Ti3Hf2As2 (C2/m, monoclinic); r2SCAN; average Bader volume of Hf: 18.2 Å^3; average Bader volume of Ti: 13.7 Å^3; average Bader volume of As: 23.1 Å^3
PdIn3 (Pnma); r2SCAN; Pd-4d N(EF) per eV per Pd atom: 0.17; In-5s N(EF) per eV per In atom: 0.11; In-5p N(EF) per eV per In atom: 0.22
ScBa3P3 (P21/c, monoclinic); r2SCAN+rVV10; shear modulus: 15.0 GPa; modulus of elasticity: 40.0 GPa; ν: 0.33; calculated density: 3.99 g/cc; bulk modulus B: 39.1 GPa; universal anisotropy factor AU: 0.65
In2YSr (P4/mmm, tetragonal); r2SCAN; principal component of the electric field gradient at the yttrium site: -1.03 ×10²¹ V/m²; η of the EFG at Y: 0.00; principal component of the electric field gradient at the strontium site: 1.90 ×10²¹ V/m²; η of the EFG at Sr: 0.00; modulus of the strontium nuclear quadrupole coupling e²Qq/h: 14.0 MHz; highest-frequency Sr NQR line: 2.34 MHz